Calculated properties

| formula | space group | method | mean interband ε″ (800–2500 nm) |
|---|---|---|---|
| SrFeB | P4/nmm | r2SCAN+rVV10 | 18 |
| Hf3Ru2 | P4/mmm | r2SCAN | 35 |
| Sc4GeSbSe2 | P2/m | r2SCAN | 7.0 |
| NiSi | C2/m | r2SCAN | 13 |
| BaPt | P63/mmc | r2SCAN | 19 |
| CaPdAg4 | F-43m | r2SCAN | 41 |
| ScNiAl4 | Cmcm | r2SCAN | 38 |
| Zr3Ru4P4 | Immm | r2SCAN | 29 |
| Y3Sb2Se | P-3m1 | r2SCAN+rVV10 | 4.3 |
| YbRu2P2 | I4/mmm | r2SCAN | 29 |
| Zr3N | R-3c | r2SCAN | 30 |
| Zr2Ta3Si4 | P21/c | r2SCAN | 41 |